Simulation summary

According to DFT-LDA, InGaNSb in Pmm2 has a lowest zone-centre optic mode frequency (negative when imaginary) of 83.64 cm⁻¹. At the DFT-LDA level, Sn₂Pb₃Si₃ in P3m1, no. 156 shows a N(E) within ~0.2 eV of EF of 0.425 states/eV per atom.